Computed values

crystal & space group & system & method & remark & defect formation energy [eV] \\
\hline
Ti$_2$AgAl$_3$ & R$\bar{3}$m, #166 & neutral $\mathrm{V_{Al}}$ defect, 24-atom cell, from the pure elements & MS-PBEl & doubtful: it includes the strain energy of another functional's geometry & 1.6 \\
Hf4TaSSe9 & P1 & neutral Ta-on-Hf antisite (site 3 of 4), 30-atom cell, from the pure elements & rVV10 & - & 1.7 \\